Simulation summary

Q: What does rev-vdW-DF2 give for NO adsorbed on Mo(110) precovered with 3.6 PF3 per nm² (1.12 nm² cell)?
A: The shortest bond from adsorbate N to surface Mo is 1.98 Å, the shortest bond from adsorbate O to surface Mo is 2.04 Å and the N-O bond length within the adsorbate is 1.48 Å.